Simulation summary

PuSc6O12 (R-3) by r2SCAN shifted to the HSE06 gap -> n(0) 2.10, high-frequency dielectric constant 4.41, index of refraction n for 589 nm light 2.16, static electronic birefringence 0.064, birefringence Δn at 589 nm 0.070, V_d 25
GaInSr4 (P-1) by r2SCAN -> magnetic moment 0.0 Bohr magnetons per atom
InAu6Hf2 (C2/m) by r2SCAN -> per-atom electron population of the occupied In(5p) states 2.6, barycentre of the filled part of the In 5p band referenced to the Fermi energy -4.33 eV
IrNi3La2 (R-3m), 193Ir Mössbauer spectrum by r2SCAN -> chemical isomer shift of Ir relative to iridium metal 1.50 mm/s